| compound | case | functional | remark | result |
|---|---|---|---|---|
| Ni-for-S substitution in a freestanding 1T-phase SnS$_{2}$ monolayer | - | HSE06 | the defect holds the carrier little better than the perfect sheet does; the same atoms are lower as another defect; a charge is only barely stable; such values missed their lab check | trap level E$_{t}$ − E$_{v}$ (+2/+1) 0.17 eV; trap depth E$_{c}$ − E$_{t}$ (+2/+1) 2.35 eV; (+2/+1) transition level referenced to vacuum -7.27 eV |
| gaseous YCl2(NEt2) | name: dichloro(diethylamido)yttrium | G0W0@ωB97X-D3(BJ)//ωB97X-D3(BJ) | not checked against measurements | ionisation energy of occupied level 7, counted from the highest, degenerate levels grouped 12.0 eV; ionisation energy of occupied level 8, counted from the highest, degenerate levels grouped 12.8 eV; ionisation energy of occupied level 9, counted from the highest, degenerate levels grouped 13.2 eV; ionisation energy of occupied level 10, counted from the highest, degenerate levels grouped 14.0 eV; ionisation energy of occupied level 11, counted from the highest, degenerate levels grouped 14.7 eV; ionisation energy of occupied level 12, counted from the highest, degenerate levels grouped 15.2 eV |